Within r2SCAN+rVV10, francium potassium scandium bromide (Fr2KScBr6) (space group Fm-3m) is found to have an average Fr Bader charge of 0.88 e, an average K Bader charge of 0.82 e, an average Sc Bader charge of 1.94 e and an average Br Bader charge of -0.75 e.
intermetallic La2Ag3GaAl4 (space group P-4m2) was studied in DFT-r2SCAN, where its mean La Bader volume equals 23.4 Å³, its mean Ag Bader volume equals 28.7 Å³, its mean Ga Bader volume equals 24.5 Å³ and its mean Al Bader volume equals 13.5 Å³.
Within DFT-r2SCAN, dysprosium osmium silicide (DyOs2Si2) (space group I4/mmm) (remark: 4f levels left out) is found to have a bandgap calculated with spin–orbit coupling (SOC) of 0.00 eV.
Within DFT-HSE06, rubidium strontium cerium chloride (RbSrCeCl6) (space group P-31c) is found to have a max. abs. magnetic moment per Ce atom (within atomic spheres) of 0.98 Bohr magnetons.
intermetallic MoPd6Cu (space group P4/mmm) was studied in DFT-r2SCAN, where its C11 equals 261 GPa, its C12 equals 171 GPa, its C13 equals 164 GPa, its C33 equals 250 GPa, its C44 equals 107 GPa and its C66 equals 101 GPa.
Tl2AgBr3Cl (space group Amm2) was studied in r2SCAN+rVV10, where its magnitude of e²qQ/h at the Cl site equals 22.8 MHz and its maximum chlorine nuclear quadrupole resonance (NQR) frequency equals 11.4 MHz.
KCeP2S6 (space group P21/c) was studied in DFT-r2SCAN, where its calculated E_gap equals 0.98 eV.
Within DFT-r2SCAN, Sc2Co3Al9 (space group Cmcm) is found to have a V_zz(Sc) of 0.53 ×10²¹ V/m², an electric field gradient asymmetry η at the scandium nucleus of 0.90, a magnitude of e²qQ/h at the Sc site of 2.80 MHz and a maximum scandium nuclear quadrupole resonance (NQR) frequency of 0.548 MHz.
intermetallic Fe3Ga (space group Immm) was studied in DFT-r2SCAN, where its volume dependence of the magnetic moment, ∂ln m/∂ln V equals 0.64 and its bulk modulus B equals 158 GPa.
Within DFT-r2SCAN, gadolinium tantalum silicide (GdTaSi) (space group P4/nmm) is found to have a gadolinium 5d density of states at the Fermi energy per eV per gadolinium atom of 0.22, a gadolinium 4f density of states at the Fermi energy per eV per gadolinium atom of 0.005, a tantalum 5d density of states at the Fermi energy per eV per tantalum atom of 0.42 and a silicon 3p density of states at the Fermi energy per eV per silicon atom of 0.048.
Within r2SCAN shifted to the HSE06 gap, Lu(SeO3)F (space group P21/m) is found to have a direct absorption onset at α = 1 μm⁻¹ of 5.53 eV, a calculated absorption onset relative to the band gap of 0.12 eV, a direct absorption onset at α = 10 μm⁻¹ of 6.13 eV, a linear absorption coefficient (direct transitions, 589 nm) of 0.00 per μm and a η_max of an ideal 0.5 μm thick solar cell (direct transitions only) of 0.0 %.
Cs6Au2O (space group P21/c) was studied in DFT-r2SCAN, where its Cs 5p orbital occupancy per atom equals 5.9, its normalized first moment of the occupied Cs 5p projected density of states about E_F equals -10.64 eV, its Au 5d orbital occupancy per atom equals 9.9, its normalized first moment of the occupied Au 5d projected density of states about E_F equals -4.17 eV, its O 2p orbital occupancy per atom equals 5.4 and its normalized first moment of the occupied O 2p projected density of states about E_F equals -2.08 eV.
L12 YbPd3 was studied in DFT-r2SCAN, where its bulk modulus B equals 132 GPa.
Sr3Ca5Mn3Fe5O24 (space group P1) was studied in r2SCAN+U, where its average Sr Bader charge equals 1.61 e, its average Ca Bader charge equals 1.62 e, its average Mn Bader charge equals 1.99 e, its average Fe Bader charge equals 1.97 e and its average O Bader charge equals -1.20 e.
Within DFT-r2SCAN, calcium scandium silicate (Ca3Sc2Si3O12) (space group Ia-3d) is found to have an electron effective mass of 0.94 m₀.
Within r2SCAN+rVV10 shifted to the HSE06 gap, ErCl3 (space group C2/m) is found to have a long-wavelength refractive index of 1.74, a high-frequency relative permittivity of 3.01, a refractive index n (λ = 589 nm) of 1.76, a zero-frequency electronic birefringence Δn(0) of 0.028, a Δn at 589 nm of 0.030 and a ν_d of 40.